Computed values

At the PBEsol+D3 level, I4 Pb1 Zn1 (P3m1, no. 156) shows a calculated VBM–CBM gap of 1.37 eV.
According to DFT-PBEsol, Y3AlN4 (Cmmm) (Immm order with 42% unlike pairs) has an E − E(Cmmm ordering) of 0.000 meV atom⁻¹.
When Ag (phase not stated) is measured, the bulk modulus is 103.6 GPa (293 K, cubic, from single-crystal elastic constants). According to EAM (force field), hcp Ag (P63/mmc) has a B0 of 103 GPa.
At the DFT-PBEsol level, B19 MoPt shows a ΔEf of -0.36 eV per atom.
According to PBE+D3(BJ), Ga4 S1 Se1 Te2 (P3m1, no. 156) (+1.2% biaxial strain in the (0001) plane) has a calculated minimum direct band gap of 0.269 eV.
According to rev-vdW-DF2, W2Se3Te (P-3m1) has a ΔEf of -0.40 eV per atom.
At the PET-OMat-S (machine-learned potential) level, Co7 Mn1 (Cmm2, no. 35) shows a lowest zone-center optical phonon frequency (negative if imaginary) of 140.1 cm^-1.
According to DFT-PBEsol, Nb1 Si8 Ti3 (Pmm2, no. 25) (-1% uniaxial strain along [100]) has a cell volume per atom of 14.0 Å³ per atom.
According to MACE-MPA-0 (machine-learned potential), Ba1 O9 Sr2 Ta3 (P4/mmm, no. 123) has a cell volume per atom of 13.6 Å³ per atom.
According to DFT-PBEsol, Bi3 Ga1 Sc2 (P-6m2, no. 187) has a density of states N(E) averaged over approximately EF ± 0.2 eV of 0.667 states/eV per atom.
At the DFT-r2SCAN level, Ba2 S1 Se3 Sn2 (I4/mmm, no. 139) (at 1 GPa) shows a cell volume per atom of 30.8 Å³ per atom.
At the PBE+D3 level, As1 O10 P1 Sb2 (C2, no. 5) (+1.5% uniaxial strain along [001], other dimensions held) shows a calculated minimum direct band gap of 1.854 eV.